Q: What does r2SCAN-D4/SMD//B3LYP-D4 give for the aqueous cleavage of the Si-N bond of Si(NH2)3-N(SiH3)2 (a cluster model of silicon nitride) by water (helped by NH4⁺) (with 3 extra explicit water molecules and 1 M etchant, via an associative route other than the lowest route identified) (remark: this method missed its lab check; ωB97M-V's Si-N barriers are far below those from measured etch rates)?
A: The maximum Gibbs energy rise from the reactants or any minimum to a later transition state at 25 °C is 86.3 kJ mol⁻¹.

Task: estimate the r2SCAN-D4/SMD//B3LYP-D4 result for the Si–N scission of a water-solvated silicon nitride cluster (Si(NH₂)₃-N(SiH₃)₂) by HF in combination with the H₃O⁺ cation (3 more waters included explicitly, 1 mol dm⁻³ etchant with its components already associated, proceeds associatively, not by the lowest path found) (remark: this method missed its lab check; ωB97M-V's Si-N barriers are far below those from measured etch rates).
Answer: maximum Gibbs energy rise from the reactants or any minimum to a later transition state at 25 °C 79.7 kJ mol⁻¹

Q: What does LC-ωPBE-D3(BJ)/SMD//B3LYP-D4 give for HF attack on an InCl₂(H₂O)-SbH₂ cluster representing InSb with In–Sb bond rupture in aqueous medium (3 additional explicit waters, etchant concentration 1 mol/L, via initial coordination of the entering group to the metal) (remark: this method missed its lab check; the metal has fewer neighbors than in many solids, so may react far more easily than its film; the metal may hold too few waters; ωB97M-V's barriers on metals are below measured ones)?
A: The maximum Gibbs energy rise from the reactants or any minimum to a later transition state at 25 °C is 81.7 kJ mol⁻¹ and the log10 of the per-bond transition state theory rate in s⁻¹ at 25 °C in 1 M etchant is -1.5.

Task: estimate the ωB97M-V/C-PCM//B3LYP-D4 result for the splitting of the silicon–hydrogen bond of SiH(SiH₃)₂–H (a cluster mimicking silicon) by NH₃ dissolved in water (3 additional explicit water molecules, 1 M etchant, direct pathway without adduct formation) (remark: this method missed its lab check; rough, as its top isn't a saddle).
Answer: maximum Gibbs energy rise from the reactants or any minimum to a later transition state at 25 °C 167.4 kJ mol⁻¹ and log10 of the per-bond transition state theory rate in s⁻¹ at 25 °C in 1 M etchant -16.5